DFT results

formula  space group  system  method  remark  result
rhombohedral yttrium indium oxide  R-3c  conduction electrons  HSE06+SOC  -  Seebeck coefficient at 600 K and a carrier concentration of 1e+18 cm⁻³ -472 μV/K; Seebeck coefficient at 600 K and a carrier concentration of 1e+19 cm⁻³ -277 μV/K; Seebeck coefficient at 600 K and a carrier concentration of 1e+20 cm⁻³ -109 μV/K
tetragonal vanadyl phosphate  P4/n  holes in the valence band  HSE06+SOC  -  Seebeck coefficient at 600 K and a carrier concentration of 1e+18 cm⁻³ 703 μV/K; Seebeck coefficient at 600 K and a carrier concentration of 1e+19 cm⁻³ 505 μV/K; Seebeck coefficient at 600 K and a carrier concentration of 1e+20 cm⁻³ 310 μV/K; Seebeck coefficient at 600 K and a carrier concentration of 1e+21 cm⁻³ 140 μV/K
orthorhombic BaP4Te2  Pnma  holes in the valence band  r2SCAN+SOC  The undoped crystal's own electrons and holes change the coefficient by 10 μV/K or more up to 10¹⁸ per cm³ at 900 K, and the second set's often at heavier doping and lower temperature too. Those values hang on the gap, and on giving electrons and holes the same relaxation time. r2SCAN usually makes a gap too narrow. HSE06 gives these bands a gap of 1.64 eV  Seebeck coefficient at 600 K and a carrier concentration of 1e+18 cm⁻³ 654 μV/K; Seebeck coefficient at 600 K and a carrier concentration of 1e+19 cm⁻³ 456 μV/K; Seebeck coefficient at 600 K and a carrier concentration of 1e+20 cm⁻³ 259 μV/K; Seebeck coefficient at 600 K and a carrier concentration of 1e+21 cm⁻³ 72 μV/K
trigonal InGeS3  P-31m  conduction electrons  r2SCAN+SOC  -  Seebeck coefficient at 600 K and a carrier concentration of 1e+18 cm⁻³ -386 μV/K; Seebeck coefficient at 600 K and a carrier concentration of 1e+19 cm⁻³ -198 μV/K; Seebeck coefficient at 600 K and a carrier concentration of 1e+20 cm⁻³ -66 μV/K